gas-phase abstraction pathway from Ta(CH₃)₃Cl₂ + NH₂ to Ta(CH₂)(CH₃)₂Cl₂ + NH₃ | PBE0-D3(BJ)//ωB97X-D3(BJ) (remark: the same calculation in ωB97M-V missed its lab check on transition metals' reaction enthalpies) | reaction enthalpy at 298 K -42.3 kJ/mol
gas-phase oxygen transfer Rh(MeCp) + N2O → RhO(MeCp) + N2 | CCSD(T)//ωB97X-D3(BJ) (remark: the same calculation in ωB97M-V missed its lab check on transition metals' reaction enthalpies) | reaction enthalpy at 298 K -335.2 kJ/mol
gas-phase formation of SiCl(CH₃)₂(SCH₃) and CH₄ from SiCl(CH₃)₃ and CH₃SH by protonolysis | CCSD(T)//ωB97X-D3(BJ) | reaction enthalpy at 298 K -60.2 kJ/mol
gas-phase abstraction Al(CH₃CH(CH₃)O)(CH₃)₂ + CF₃ → Al(CH₃CH(CH₂)O)(CH₃)₂ + CHF₃ | PBE0-D3(BJ)//ωB97X-D3(BJ) | reaction enthalpy at 298 K -10.8 kJ/mol
the gas-phase silylation Mo(CH2CHCH2)Cp(CO)2 + SiHCl3 → Mo(SiCl3)Cp(CO)2 + CH3CHCH2 | ωB97M-V//ωB97X-D3(BJ) (remark: not checked against measurements; an atom bridges the metal and another atom in the product) | reaction enthalpy at 298 K 24.6 kJ/mol | Gibbs energy of reaction at 100 °C and 1 bar 16.6 kJ/mol | Gibbs energy of reaction at 200 °C and 1 bar 15.1 kJ/mol | Gibbs energy of reaction at 300 °C and 1 bar 13.8 kJ/mol | Gibbs energy of reaction at 400 °C and 1 bar 12.6 kJ/mol
gas-phase formation of BBrF₂ and HBr from BBr₂F and HF by protonolysis | PW6B95-D3(BJ)//ωB97X-D3(BJ) | reaction enthalpy at 298 K -77.5 kJ/mol
gas-phase formation of Nb(HCOO)(CH₃)₃Cl and HCl from Nb(CH₃)₃Cl₂ and HCOOH by protonolysis | PW6B95-D3(BJ)//ωB97X-D3(BJ) (remark: the same calculation in ωB97M-V missed its lab check on transition metals' reaction enthalpies) | reaction enthalpy at 298 K 16.0 kJ/mol
gas-phase protolysis Rh(EtCp)(chd) + HBr → Rh(chd)Br + EtCpH, EtCpH: 1-ethylcyclopentadiene, chd: 1,3-cyclohexadiene | PBE0-D3(BJ)//ωB97X-D3(BJ) (remark: the same calculation in ωB97M-V missed its lab check on transition metals' reaction enthalpies) | reaction enthalpy at 298 K 66.5 kJ/mol